Relaxed structures from a DFT study of a vacancy of B in BN (P63/mmc)

They can include metastable forms and reference structures, such as a clean host or a free molecule. Learned potentials proposed many of the starting structures, and made any amorphous part.

A periodic cell (B83N84, charge -3), relaxed in HSE06:
167
Lattice="-8.764 6.5056 -6.661 -8.764 6.5056 6.661 8.764 6.5056 -6.661" pbc="T T T"
N 0.012 11.565 -11.707
B -1.237 12.287 -11.704
N -1.238 13.735 -11.68
N -5.045 14.43 -8.507
N -3.772 12.269 -8.355
B -3.804 13.728 -8.409
N -2.523 14.44 -8.366
B -6.271 9.359 -8.279
B -3.765 9.378 -8.306
B -1.262 9.387 -8.305
B 1.24 9.388 -8.29
B 3.742 9.387 -8.288
N -5.018 10.093 -8.282
N -2.513 10.108 -8.312
N -0.011 10.111 -8.304
N 2.491 10.111 -8.293
B -5.028 11.544 -8.308
B -2.523 11.555 -8.329
B -0.014 11.555 -8.31
N -6.272 12.251 -8.339
N -1.265 12.276 -8.327
B -1.277 13.724 -8.338
B -5.063 15.918 -8.3
N -6.187 16.619 -7.974
B -7.5 5.78 -5.05
N -8.754 13.735 -5.052
B -10.006 14.46 -5.058
B -7.501 14.464 -5.06
N -10.005 15.902 -5.056
N -7.503 15.901 -5.05
B -8.749 16.624 -5.077
B -6.252 16.624 -5.11
N -6.251 5.062 -5.042
N -3.75 5.06 -5.042
N -1.246 5.065 -5.017
N 3.772 5.064 -5.004
N 6.275 5.06 -5.035
B -5.002 5.781 -5.045
B -2.496 5.788 -5.029
B 5.021 5.788 -5.012
N -7.501 7.23 -5.015
N -5 7.23 -5.026
N -2.499 7.23 -5.023
N 5.026 7.23 -4.997
B -8.753 7.951 -5.017
B -6.249 7.951 -5.019
B -3.742 7.952 -5.018
B 6.269 7.952 -5.004
N -8.753 9.399 -5.008
N -6.249 9.4 -5.008
N -3.744 9.4 -5
B -10.01 10.121 -5.007
B -7.501 10.122 -5.015
B -4.992 10.121 -5.007
B -2.477 10.117 -4.951
N -10.007 11.568 -5.018
N -7.501 11.568 -5.023
N -4.996 11.568 -5.009
N -2.49 11.57 -4.974
B -8.755 12.292 -5.038
B -6.247 12.293 -5.032
B -3.738 12.29 -5.002
B -1.231 12.288 -4.957
N -6.25 13.735 -5.042
N -3.744 13.736 -5.016
N -1.239 13.741 -4.993
B -4.997 14.461 -5.041
B -2.491 14.461 -5.012
N -4.997 15.901 -5.037
N 1.263 5.071 -4.911
B 0.006 5.813 -4.909
B 2.52 5.812 -4.898
B -1.228 7.949 -4.897
B 3.756 7.948 -4.877
N -1.24 9.401 -4.889
N 3.767 9.402 -4.874
N 0.014 11.575 -4.919
N -0.007 7.228 -4.795
N 2.536 7.227 -4.779
B 0.034 10.117 -4.761
B 2.491 10.113 -4.8
N 1.267 9.413 -4.672
B 1.263 7.94 -4.233
N 1.253 7.652 -2.665
B 0.018 7.173 -2.108
B 2.464 7.178 -2.057
N -1.247 7.917 -1.957
N -0.081 10.141 -1.962
B -1.227 9.418 -1.886
B -2.482 7.22 -1.782
B -3.761 5.05 -1.663
B -1.256 5.039 -1.657
B 1.24 5.027 -1.672
N -0.012 5.748 -1.699
N -7.524 5.772 -1.652
N -5.019 5.77 -1.665
N -2.513 5.763 -1.7
B -7.524 7.217 -1.659
B -5.008 7.218 -1.674
N -8.777 7.938 -1.669
N -6.271 7.938 -1.661
N -3.762 7.933 -1.706
B -11.281 9.388 -1.727
B -8.775 9.386 -1.673
B -6.273 9.385 -1.657
B -3.768 9.386 -1.688
N -12.502 10.106 -1.745
N -10.015 10.108 -1.697
N -7.524 10.109 -1.658
N -5.033 10.108 -1.657
N -2.547 10.102 -1.704
B -12.527 11.546 -1.699
B -2.519 11.545 -1.663
B -0.024 11.489 -1.733
B -10.022 11.555 -1.681
N -13.762 12.28 -1.668
N -11.263 12.28 -1.691
N -8.77 12.281 -1.659
B -13.776 13.702 -1.658
B -11.273 13.72 -1.669
N -12.52 14.444 -1.667
N -10.021 14.449 -1.655
B -2.519 2.875 -1.625
B -0.012 2.854 -1.618
N -3.771 3.603 -1.635
N -1.265 3.589 -1.617
N 1.24 3.578 -1.614
B -6.27 5.05 -1.646
B -7.524 11.556 -1.648
B -5.025 11.554 -1.642
N -6.277 12.28 -1.638
N -3.783 12.279 -1.64
N -1.289 12.288 -1.643
B -8.772 13.726 -1.642
B -6.275 13.726 -1.625
B -3.775 13.72 -1.627
B -1.273 13.708 -1.625
N -15.031 14.428 -1.622
N -5.027 14.449 -1.627
N -2.528 14.447 -1.626
N -7.524 14.45 -1.639
B -15.02 11.473 -1.521
B -2.5 5.784 1.647
N -2.495 7.231 1.625
B -3.748 7.955 1.637
N -11.258 9.4 1.637
N -3.745 9.4 1.631
B -12.514 10.121 1.619
B -10.007 10.131 1.648
B -2.49 10.121 1.611
N -2.494 2.893 1.67
B -3.759 3.612 1.718
N -6.251 5.068 1.736
N -3.748 5.064 1.679
B -7.502 5.785 1.738
B -5.007 5.783 1.697
N -7.501 7.24 1.689
N -4.999 7.235 1.661
B -8.752 7.961 1.68
B -6.251 7.961 1.677
N -8.753 9.407 1.671
N -6.249 9.407 1.671
B -7.501 10.141 1.697
B -4.996 10.13 1.65
B -7.522 7.166 5.046
N -8.779 7.923 5.037
N -7.521 5.749 5.063
